DFT results

Task: estimate the PET-OMat, harmonic, on a structure that the potential relaxed and DFT didn't result for InSbO3 (P41, No. 76).
Answer: lowest optical phonon at Γ (negative if imaginary) by a learned potential 54 cm⁻¹, highest phonon at Γ without the LO shift by a learned potential 666 cm⁻¹, lowest phonon among the waves that double the cell (negative if imaginary) by a learned potential 35 cm⁻¹, most imaginary phonon (negative, or 0 if there is none) by a learned potential 0 cm⁻¹, top of the phonon spectrum by a learned potential 691 cm⁻¹ and mean phonon frequency by a learned potential 287 cm⁻¹

Task: estimate the r2SCAN+rVV10 result for IrSF (P61, No. 169).
Answer: energy of formation -1.01 eV/atom

Q: What does PBEsol+DMFT at 600 K with a fixed double counting, paramagnetic give for ZnTi2Se4 (Fd-3m, No. 227) (double counting: fixed, bands: pbesol, kelvin: 600)?
A: The paramagnet's gap by DMFT is 0.0 eV, the mass enhancement by DMFT is 1.79, the electronic heat capacity coefficient γ by DMFT, per formula unit is 37.6 mJ/(mol K²), the paramagnet's largest lasting local moment along one axis by DMFT is 0.63 μB and the largest instantaneous local moment along one axis by DMFT is 1.57 μB.

Q: What does r2SCAN meta-GGA give for PbHfF8 (I-4m2, No. 119)?
A: The density is 7.13 g/cm³, the energy above competing phases is 23 meV/atom and the cohesive energy is 4.67 eV/atom.

Task: estimate the r2SCAN+rVV10 result for Na2TeI6 (P312, No. 149).
Answer: bulk modulus 8 GPa

Q: What does r2SCAN+rVV10 give for Sr2RhGa (R3m, No. 160)?
A: The energy of formation is -0.49 eV/atom.

Task: estimate the diffusion Monte Carlo on cohesion (with LDA's fixed nodes) result for chalcopyrite BeSiAs2 (I-42d, No. 122).
Answer: cohesive energy by diffusion Monte Carlo 3.78 eV per atom

Task: estimate the r2SCAN meta-GGA result for W4Fe4Si3As (P-43m, No. 215).
Answer: energy of formation -0.07 eV/atom

Task: estimate the r2SCAN meta-GGA result for Ca3LaGaSb4 (P-1, No. 2).
Answer: energy of formation -1.09 eV/atom

Q: What does r2SCAN meta-GGA give for GdZrO4 (P-1, No. 2) (remark: the magnetic order is undecided)?
A: The net moment is 0.19 μB/atom.

Q: What does r2SCAN meta-GGA give for silver aluminium oxide (I-4m2, No. 119)?
A: The bulk modulus is 122 GPa.

Task: estimate the r2SCAN meta-GGA result for BaFeTe3 (P-1, No. 2).
Answer: energy of formation -0.85 eV/atom